Relaxed structures from a DFT study of Mg on Zr's site next to N on O's site in ZrO2 (P21/c); at a 3-fold site of O

They can include metastable forms, forms that only their symmetry keeps from distorting, and reference structures, such as a clean host or a free molecule. Many lattices were held, and may come from another functional. Learned potentials proposed many of the starting structures, and made any amorphous part.

A supercell with the defect (1 Mg, 1 N, 47 O and 23 Zr atoms, charge +2, net moment 1 μB), relaxed in r2SCAN:
72
Lattice="-6.0151 5.2249 5.2704 -6.0151 -5.2249 5.2704 3.43 0 10.5114" pbc="T T T"
O -3.423 0.968 3.414
Zr -1.794 -0.247 3.76
Zr -4.697 -2.811 4.17
Zr -4.665 2.396 4.187
O -2.978 -1.74 4.497
O -1.136 1.297 5.179
O -5.779 -1.288 5.392
O -0.636 -1.288 5.366
O -5.8 3.954 5.362
O -3.902 1.708 6.079
O -3.915 -3.596 6.189
Zr -2.201 -2.403 6.416
Zr -2.145 2.76 6.394
Zr -5.108 0.211 6.787
Zr 0.055 0.191 6.764
O -3.395 -0.887 7.085
O -6.724 1.319 7.777
O -1.543 1.307 7.789
O -6.443 -3.902 7.891
O -6.258 -1.321 8.001
O -1.051 -1.31 8.005
O -6.254 3.859 8.008
O 0.836 0.941 8.604
O -9.518 0.922 8.713
O -4.385 0.87 8.708
Zr 2.51 -0.212 8.939
Zr -7.844 -0.22 9
Zr -2.634 -0.204 8.988
Zr -5.681 2.314 9.383
Zr -5.609 -2.682 9.497
O -3.95 3.632 9.51
O -3.775 -1.85 9.604
O -9.048 -1.597 9.928
O -7.143 1.238 10.421
O -1.97 1.308 10.387
O -6.608 -1.285 10.606
O -1.501 -1.232 10.625
O -4.724 -3.602 11.172
O -4.736 1.782 11.234
O 0.424 1.674 11.272
Zr -3.022 -2.44 11.586
Zr -2.982 2.831 11.648
Zr -11.248 0.188 11.943
Zr -0.809 0.228 12.033
Zr -5.903 0.256 12.034
O -4.212 -0.892 12.293
O -4.244 4.307 12.319
O 0.898 -0.883 12.368
O -9.659 -1.106 12.638
O -2.405 -3.875 13.041
O -7.455 1.384 13.033
O -2.37 1.36 13.023
O -7.014 -1.379 13.176
O -1.89 -1.343 13.275
O -1.917 3.887 13.28
N -9.784 -0.618 13.916
O -5.197 0.882 13.941
Zr -3.476 -0.223 14.241
Mg -7.877 -0.05 14.376
Zr -6.402 -2.83 14.661
Zr -6.378 2.453 14.685
O -4.689 -1.687 15.011
O -4.691 3.544 14.993
O -2.797 1.269 15.648
O -2.848 -3.958 15.667
O -7.871 1.339 15.73
O -7.479 -1.295 15.923
O -5.58 1.689 16.583
Zr -3.94 -2.37 16.877
Zr -3.945 2.817 16.882
Zr -6.847 0.235 17.326
O -5.183 -0.962 17.677

A supercell with the defect (1 Mg, 1 N, 47 O and 23 Zr atoms, charge +2, net moment 1 μB), relaxed in HSE06:
72
Lattice="-6.0151 5.2249 5.2704 -6.0151 -5.2249 5.2704 3.43 0 10.5114" pbc="T T T"
O -3.412 0.981 3.395
Zr -1.799 -0.251 3.76
Zr -4.696 -2.81 4.172
Zr -4.659 2.393 4.188
O -2.991 -1.725 4.513
O -1.129 1.302 5.179
O -5.791 -1.29 5.398
O -0.65 -1.285 5.372
O -5.809 3.954 5.368
O -3.889 1.686 6.056
O -3.904 -3.613 6.171
Zr -2.203 -2.396 6.413
Zr -2.148 2.756 6.391
Zr -5.106 0.211 6.787
Zr 0.06 0.195 6.766
O -3.407 -0.907 7.106
O -3.675 4.086 7.377
O -6.713 1.32 7.772
O -1.533 1.308 7.785
O -6.413 -3.901 7.894
O -6.275 -1.319 8.007
O -1.061 -1.302 8.012
O -6.27 3.861 8.016
O 0.847 0.96 8.585
O -9.51 0.938 8.697
O -4.379 0.881 8.686
Zr 2.508 -0.21 8.933
Zr -7.851 -0.219 9
Zr -2.637 -0.201 8.986
Zr -5.681 2.308 9.381
Zr -5.617 -2.67 9.509
O -3.963 3.62 9.507
O -3.797 -1.817 9.637
O -9.052 -1.593 9.934
O -7.133 1.238 10.416
O -1.958 1.314 10.383
O -6.623 -1.284 10.613
O -1.514 -1.226 10.632
O -4.719 -3.611 11.157
O -4.73 1.771 11.221
O 0.434 1.661 11.254
Zr -3.031 -2.432 11.585
Zr -2.983 2.829 11.651
Zr -11.245 0.19 11.937
Zr -0.801 0.231 12.035
Zr -5.902 0.264 12.041
O -4.224 -0.899 12.316
O -4.253 4.295 12.333
O 0.886 -0.898 12.387
O -2.396 -3.875 13.037
O -7.441 1.399 13.028
O -2.357 1.36 13.017
O -7.023 -1.377 13.178
O -1.904 -1.342 13.283
O -1.93 3.888 13.286
N -9.746 -0.661 13.911
O -5.188 0.902 13.928
Zr -3.481 -0.222 14.239
Mg -7.873 -0.036 14.383
Zr -6.401 -2.828 14.662
Zr -6.369 2.463 14.69
O -4.702 -1.667 15.03
O -4.702 3.569 15.014
O -2.785 1.271 15.642
O -2.836 -3.957 15.664
O -7.855 1.357 15.735
O -7.489 -1.293 15.935
O -5.564 1.678 16.567
Zr -3.949 -2.362 16.873
Zr -3.948 2.821 16.883
Zr -6.841 0.243 17.33
O -5.193 -0.97 17.692

A supercell with the defect (1 Mg, 1 N, 47 O and 23 Zr atoms, charge +2, net moment 1 μB), relaxed in PBEsol:
72
Lattice="-6.0151 5.2249 5.2704 -6.0151 -5.2249 5.2704 3.43 0 10.5114" pbc="T T T"
O -3.423 0.962 3.411
Zr -1.795 -0.255 3.758
Zr -4.7 -2.819 4.176
Zr -4.664 2.388 4.188
O -2.983 -1.739 4.501
O -1.13 1.292 5.181
O -5.783 -1.287 5.393
O -0.641 -1.288 5.368
O -5.799 3.957 5.361
O -3.893 1.698 6.07
O -3.913 -3.599 6.18
Zr -2.198 -2.394 6.414
Zr -2.137 2.756 6.386
Zr -5.111 0.217 6.788
Zr 0.057 0.196 6.769
O -3.403 -0.896 7.094
O -6.722 1.319 7.775
O -1.54 1.303 7.789
O -6.448 -3.894 7.895
O -6.26 -1.319 8.002
O -1.054 -1.308 8.008
O -6.261 3.858 8.007
O 0.838 0.938 8.607
O -9.514 0.922 8.712
O -4.379 0.878 8.699
Zr 2.515 -0.217 8.942
Zr -7.84 -0.225 8.998
Zr -2.633 -0.209 8.988
Zr -5.685 2.309 9.38
Zr -5.616 -2.681 9.505
O -3.978 3.655 9.501
O -3.784 -1.838 9.62
O -9.038 -1.614 9.914
O -7.14 1.235 10.421
O -1.969 1.308 10.388
O -6.611 -1.282 10.607
O -1.503 -1.229 10.626
O -4.725 -3.593 11.182
O -4.73 1.783 11.227
O 0.424 1.676 11.271
Zr -3.02 -2.428 11.591
Zr -2.976 2.834 11.654
Zr -11.254 0.198 11.948
Zr -0.809 0.236 12.034
Zr -5.899 0.266 12.034
O -4.212 -0.886 12.302
O -4.245 4.305 12.324
O 0.893 -0.884 12.37
O -9.673 -1.126 12.616
O -2.402 -3.874 13.046
O -7.444 1.394 13.03
O -2.366 1.362 13.025
O -7.015 -1.386 13.169
O -1.893 -1.346 13.276
O -1.918 3.886 13.284
N -9.786 -0.621 13.883
O -5.193 0.885 13.941
Zr -3.473 -0.23 14.243
Mg -7.882 -0.05 14.377
Zr -6.405 -2.837 14.66
Zr -6.376 2.45 14.69
O -4.695 -1.685 15.012
O -4.692 3.546 14.999
O -2.794 1.268 15.649
O -2.851 -3.957 15.669
O -7.868 1.347 15.739
O -7.482 -1.298 15.933
O -5.576 1.689 16.581
Zr -3.941 -2.36 16.876
Zr -3.942 2.825 16.881
Zr -6.848 0.244 17.331
O -5.183 -0.955 17.675

A supercell with the defect (1 Mg, 1 N, 47 O and 23 Zr atoms, charge +2, net moment 1 μB), relaxed in RPBE:
72
Lattice="-6.0151 5.2249 5.2704 -6.0151 -5.2249 5.2704 3.43 0 10.5114" pbc="T T T"
O -3.437 0.945 3.44
Zr -1.791 -0.252 3.755
Zr -4.698 -2.817 4.169
Zr -4.667 2.392 4.192
O -2.964 -1.762 4.47
O -1.143 1.288 5.181
O -5.768 -1.283 5.385
O -0.625 -1.288 5.36
O -5.789 3.96 5.356
O -3.924 1.748 6.12
O -3.935 -3.565 6.204
Zr -2.203 -2.402 6.413
Zr -2.137 2.761 6.393
Zr -5.113 0.214 6.787
Zr 0.054 0.188 6.764
O -3.379 -0.858 7.054
O -6.735 1.318 7.779
O -1.554 1.303 7.793
O -6.467 -3.899 7.892
O -6.241 -1.326 7.992
O -1.041 -1.317 7.999
O -6.245 3.851 7.997
O 0.828 0.921 8.621
O -9.53 0.896 8.734
O -4.395 0.85 8.736
Zr 2.514 -0.219 8.94
Zr -7.836 -0.227 8.996
Zr -2.635 -0.213 8.986
Zr -5.683 2.314 9.385
Zr -5.6 -2.696 9.489
O -3.949 3.666 9.483
O -3.751 -1.897 9.558
O -9.03 -1.622 9.906
O -7.152 1.235 10.422
O -1.984 1.299 10.391
O -6.59 -1.284 10.599
O -1.491 -1.236 10.619
O -4.728 -3.595 11.185
O -4.741 1.799 11.246
O 0.413 1.686 11.293
Zr -3.018 -2.443 11.582
Zr -2.975 2.828 11.657
Zr -11.255 0.199 11.946
Zr -0.814 0.227 12.033
Zr -5.901 0.259 12.028
O -4.196 -0.877 12.262
O 0.91 -0.864 12.344
O -4.232 4.319 12.302
O -9.601 -1.015 12.612
O -2.413 -3.875 13.042
O -7.47 1.379 13.028
O -2.38 1.358 13.031
O -6.993 -1.392 13.169
O -1.879 -1.349 13.267
O -1.903 3.88 13.28
N -9.848 -0.55 13.903
O -5.208 0.863 13.954
Zr -3.473 -0.231 14.238
Mg -7.895 -0.07 14.365
Zr -6.404 -2.839 14.662
Zr -6.385 2.442 14.681
O -4.68 -1.705 14.989
O -4.679 3.518 14.969
O -2.865 -3.957 15.666
O -7.886 1.323 15.728
O -2.807 1.264 15.651
O -7.473 -1.305 15.922
O -5.595 1.704 16.603
Zr -3.934 -2.37 16.875
Zr -3.943 2.819 16.879
Zr -6.849 0.233 17.324
O -5.171 -0.95 17.656
